DFT results

1. monoclinic Y2MoWO8 in C2: MACE-MPA-0 (machine-learned potential) (remark: doubtful: the cell and its end members may not have kept one structure) mixing enthalpy with respect to C2/c YWO4 and C2/c YMoO4 -2.153 meV per atom